First-principles data

scrutinyite-type SnO₂, phosphorus-for-oxygen substitution (P_{O}), 1 of 16 replaced by MACE-MPA-0+D3(BJ) (machine-learned potential) → substitution energy 6.00 eV
tetragonal SrAuF₄ (I4/mcm), oxygen-for-fluorine substitution (O_{F}), 1 of 16 replaced by PBEsol → substitution energy 1.83 eV
tetragonal CuMn₅S₈ (I-4m2), germanium-for-manganese substitution (Ge_{Mn}) (4-fold site), 1 of 10 replaced by r2SCAN (remark: doubtful) → substitution energy 1.51 eV
tetragonal FrMnSb (P4/nmm), germanium-for-antimony substitution (Ge_{Sb}), 1 of 8 replaced by r2SCAN → substitution energy 1.54 eV
L12 NbRu₃, gold-for-ruthenium substitution (Au_{Ru}), 1 of 24 replaced by HSE06 → substitution energy -0.07 eV
Ge3Sn2SiN8 (Pm), Sb substituting for Sn (site 1 of 2), 1 in 4 by PBEsol → substitution energy 1.89 eV
tetragonal La₂Ni₄SbAs₃ (P-4m2), gallium-for-antimony substitution (Ga_{Sb}), 1 of 4 replaced by HSE06 (remark: doubtful: it includes the strain energy of another functional's geometry) → substitution energy -0.24 eV
cubic AuSnSb (P2₁3), sulfur-for-antimony substitution (S_{Sb}), 1 of 8 replaced by PET-OMat-S (machine-learned potential) → substitution energy -0.08 eV
tetragonal Tl₆SI₄ (P4/mnc), cadmium-for-thallium substitution (Cd_{Tl}) (site 1 of 2), 1 of 24 replaced by PBEsol → substitution energy 1.09 eV
tetragonal ZrMnFeP₂ (I-4m2), titanium-for-zirconium substitution (Ti_{Zr}), 1 of 5 replaced by PET-MAD-S 1.6 (machine-learned potential) → substitution energy 0.90 eV
Li2UN2 (P-3m1), C substituting for N, 1 in 18 by HSE06 (remark: doubtful: it includes the strain energy of another functional's geometry) → substitution energy 2.37 eV
beta-SeO₂, cadmium-for-selenium substitution (Cd_{Se}) (site 1 of 2), 1 of 16 replaced by PET-OMat-S+D3(BJ) (machine-learned potential) → substitution energy 0.32 eV
tetragonal BeCdSe₂ (I-42d), magnesium-for-beryllium substitution (Mg_{Be}), 1 of 8 replaced by PBEsol → substitution energy -0.67 eV
cubic TiPtCu₄ (F-43m), hafnium-for-titanium substitution (Hf_{Ti}), 1 of 4 replaced by r2SCAN → substitution energy -0.71 eV
rhombohedral IrNiGe₂Si₂ (R-3m), bismuth-for-germanium substitution (Bi_{Ge}), 1 of 8 replaced by BLYP (remark: doubtful: it includes the strain energy of another functional's geometry) → substitution energy 1.38 eV
WPt2 (Immm), Ir substituting for Pt, 1 in 18 by PET-MAD-S 1.6 (machine-learned potential) → substitution energy 0.20 eV
hexagonal Sc₅Si₃ (P6₃/mcm), yttrium-for-scandium substitution (Y_{Sc}) (15-fold site), 1 of 30 replaced by HSE06 → substitution energy 0.17 eV
rhombohedral SnSiC₂ (R3m), bismuth-for-tin substitution (Bi_{Sn}), 1 of 7 replaced by PET-OMat-S (machine-learned potential) → substitution energy 1.79 eV
tetragonal Ge (P4₃2₁2), manganese on a lattice site (Mn_{Ge}) (site 1 of 2), 1 of 48 replaced by PBEsol → substitution energy 1.87 eV
SrRu2P2 (I4/mmm), Cu substituting for Ru, 1 in 10 by HSE06 → substitution energy 1.97 eV
monoclinic Mg₃Ag₂Ga₉ (C2/m), lead-for-silver substitution (Pb_{Ag}), 1 of 4 replaced by PBEsol+D3(BJ) (remark: doubtful: it includes the strain energy of another functional's geometry) → substitution energy 1.82 eV
monoclinic MgPt₇Sb₂P₂ (C2/m), bismuth-for-antimony substitution (Bi_{Sb}), 1 of 8 replaced by PET-OMat-S (machine-learned potential) → substitution energy 0.28 eV
monoclinic Sc₃Au₂Ga₄ (C2/m), germanium-for-gallium substitution (Ge_{Ga}) (next to 1 Au and 2 Ga), 1 of 16 replaced by PBEsol → substitution energy 0.09 eV
rhombohedral CoAuSn₆ (R-3), platinum-for-gold substitution (Pt_{Au}), 1 of 4 replaced by SOGGA11 (remark: doubtful: it includes the strain energy of another functional's geometry) → substitution energy -0.56 eV